At the WC level, the (11-20) surface of θ-TaN (space group P-6m2) (5.9 Å film) (remark: doubtful: it includes the strain energy of another functional's geometry) shows a surface energy of 3.56 J/m2.
At the PBEsol level, a neutral Al-on-In antisite defect (Al_In) in InGaAl2N4 (space group Pm) (32-atom cell) shows a mean outward shift of the defect site's first shell of neighbours of -0.199 Å and a largest shift of a host atom of 0.210 Å.
According to LDA, Ga4AlSb5 (space group Imm2) has a bulk modulus of 56 GPa.
At the r2SCAN level, K4ZnP2(11-20) surface (space group R-3m) (11.3 Å film) shows a surface energy of 0.34 J/m2.
According to PBE, CdHgZn3S5(11-20) surface (space group R3m) (3.9 Å film) has an electron affinity of 3.31 eV.
At the rev-vdW-DF2 level, a sheet of BiSbSe3 (space group R3m) (2 layers) (remark: doubtful) shows an ionization potential of 5.65 eV.
At the PET-OMat-S (machine-learned potential) level, Rh2CoNiTi3Al (space group Amm2) shows a formation energy of -0.62 eV/atom.
At the PBEsol level, the (11-20) surface of RuCo3Ni2 (space group P3m1) (7.6 Å film) shows a surface energy of 2.89 J/m2.